First-principles data

formula; method; remark; diffusion barrier of the P_RhV_Rh pair along [1-10] [eV]; diffusion barrier of the P_RhV_Rh pair along [11-2] [eV]; energy barrier for P interstitial or interstitialcy migration along [1-10] [eV]; energy barrier for P interstitial or interstitialcy migration along [11-2] [eV]
grain boundary diffusion of P along the Σ3(111)[1-10] symmetric tilt boundary of fcc Rh; RPBE; the same calculation in r2SCAN missed its lab check; 0.61; 0.61; 1.40; 1.40